Simulation summary

* Ga2AgAsSe2(1 0 0) slab [#119], 10.0-Å-thick slab: MACE-MPA-0 (machine-learned potential) surface energy 0.37 J/m2
* Sc4PdNi3 [R-3m], (10-10) surface, 5.2 Å film: PET-OMat-S (machine-learned potential) surface energy 1.28 J/m2
* bismuth indium gallium sulfide BiIn2GaS6 [#11], (0 1 0) facet, 3.8-Å-thick slab: HISS+SOC (remark: doubtful: it includes the strain energy of another functional's geometry) surface energy 0.14 J/m2
* mercury tin sulfide HgSnS [#11], (0 1 0) facet, 11.9-Å-thick slab: DFT-PBEsol surface energy 0.32 J/m2
* ZrYPSe(11-20) slab [#160], 7.5-Å-thick slab: mBEEF (remark: doubtful: it includes the strain energy of another functional's geometry) surface energy 1.19 J/m2
* Pd2AuBi [Fm-3m], (110) surface, 7.0 Å film: HISS (remark: doubtful: it includes the strain energy of another functional's geometry) surface energy 0.85 J/m2
* AlSr2GeAs(0 1 0) slab [#11], 12.8-Å-thick slab: optB88-vdW (remark: doubtful: it includes the strain energy of another functional's geometry) surface energy 0.89 J/m2
* LiLuTe2 [P-3m1], (11-20) surface, 6.3 Å film: PET-MAD-S 1.6 (machine-learned potential) surface energy 0.70 J/m2
* platinum silver boride Pt2AgB [#160], (11-20) facet, 7.6-Å-thick slab: hybrid DFT (HSE06) (remark: doubtful: it includes the strain energy of another functional's geometry) surface energy 1.41 J/m2
* TlGeSbBr6 [P312], (11-20) surface, 14.3 Å film: hybrid DFT (HSE06) surface energy 0.05 J/m2
* Sr-Rh-Ga compound SrRhGa [#129], (1 0 0) facet, 8.7-Å-thick slab: optB88-vdW (remark: doubtful: it includes the strain energy of another functional's geometry) surface energy 1.06 J/m2
* Sc4CNO2(1 0 0) slab [#139], 6.7-Å-thick slab: MS1 (remark: doubtful: it includes the strain energy of another functional's geometry) surface energy 1.16 J/m2
* ordered PbSe0.5Te0.5(1 0 0) slab [#141], 15.7-Å-thick slab: BLYP (remark: doubtful: it includes the strain energy of another functional's geometry) surface energy 0.02 J/m2
* YGe3 [Cmcm], (110) surface, 3.9 Å film: HISS (remark: doubtful: it includes the strain energy of another functional's geometry) surface energy 0.98 J/m2
* Ba-Ca-Zn compound BaCaZn [#129], (1 1 0) facet, 8.1-Å-thick slab: r2SCAN+SOC (remark: doubtful: it includes the strain energy of another functional's geometry) surface energy 0.47 J/m2
* CaLa2Zn [Immm], (001) surface, 6.1 Å film: HSEsol+SOC (remark: doubtful: it includes the strain energy of another functional's geometry) surface energy 1.05 J/m2
* ordered Ba0.5Ca0.5Au(1 1 0) slab [#123], 10.6-Å-thick slab: AM05 (remark: doubtful: it includes the strain energy of another functional's geometry) surface energy 0.71 J/m2
* VNiGe [Pnma], (110) surface, 7.7 Å film: DFT-PBEsol surface energy 2.34 J/m2
* orthorhombic KCNS(0 1 0) slab, 9.9-Å-thick slab: DFT (LDA) (remark: doubtful: it includes the strain energy of another functional's geometry) surface energy 0.26 J/m2
* Ba-Ca-Au compound BaCa2Au2 [#36], (0 1 0) facet, 14.6-Å-thick slab: PET-MAD-S 1.6 (machine-learned potential) surface energy 0.56 J/m2
* Li2AgAsS4 [I-42m], (100) surface, 5.5 Å film: hybrid DFT (HSE06) surface energy 0.39 J/m2
* tantalum diarsenide(1 0 1) slab [#139], 9.5-Å-thick slab: LDA (VWN) (remark: doubtful: it includes the strain energy of another functional's geometry) surface energy 1.02 J/m2
* strontium palladium silicide SrPdSi [#198], (0 0 1) facet, 13.0-Å-thick slab: PET-OMat-S (machine-learned potential) surface energy 0.85 J/m2
* TiMoC [R3m], (11-20) surface, 9.1 Å film: DFT (LDA) (remark: doubtful: it includes the strain energy of another functional's geometry) surface energy 3.41 J/m2
* CoCu6Al [R-3m], (11-20) surface, 8.0 Å film: HISS (remark: doubtful: it includes the strain energy of another functional's geometry) surface energy 1.49 J/m2
* HfIrCuAl [F-43m], (110) surface, 6.6 Å film: r2SCAN+SOC surface energy 1.82 J/m2
* In2GaTe2Se [I4mm], (100) surface, 6.3 Å film: DFT (LDA) (remark: doubtful: it includes the strain energy of another functional's geometry) surface energy 0.46 J/m2
* rubidium hydrogen sulfide(11-20) slab [#160], 12.9-Å-thick slab: HSE12s (remark: doubtful: it includes the strain energy of another functional's geometry) surface energy 0.19 J/m2
* molybdenum indium oxide MoInO4 [#65], (0 1 0) facet, 6.8-Å-thick slab: r2SCAN+rVV10 surface energy 0.93 J/m2
* cobalt molybdenum phosphide CoMoP2 [#194], (11-20) facet, 8.2-Å-thick slab: hybrid DFT (HSE06) (remark: doubtful: it includes the strain energy of another functional's geometry) surface energy 2.66 J/m2
* Sr2O5I(1 0 0) slab [#5], 9.1-Å-thick slab: DFT (r2SCAN) surface energy 0.97 J/m2
* La-Ir-Pt compound La3IrPt [#12], (1 0 0) facet, 14.2-Å-thick slab: DFT-PBEsol surface energy 0.83 J/m2